monoclinic HfO2(010) between TiN(001) electrodes with 7.5 more O per nm², Hf atom (bonded to 7 O at 2.08 to 2.26 Å; 5.5 Å into the monoclinic HfO2(010) from the electrode's outer plane) in a stack
functional: LAK ΔSCF on r2SCAN geometries
remark: atoms' shifts narrowly missed their lab check; one small model of the interface; the oxide's binding energies are probably too high
difference of the Hf 4f binding energy from that of gaseous HfF4 (the solid's counted from the Fermi level, and the gas's from the vacuum level): -8.31 eV

monoclinic HfO2(010) between Pt(111) electrodes, Hf atom (bonded to 6 O at 2.04 to 2.36 Å and 1 Pt at 2.73 Å; 2.5 Å into the monoclinic HfO2(010) from the electrode's outer plane) in a stack
functional: LAK ΔSCF on r2SCAN geometries
remark: atoms' shifts narrowly missed their lab check; one small model of the interface; the oxide's binding energies are probably too high
difference of the Hf 4f binding energy from that of gaseous HfF4 (the solid's counted from the Fermi level, and the gas's from the vacuum level): -9.09 eV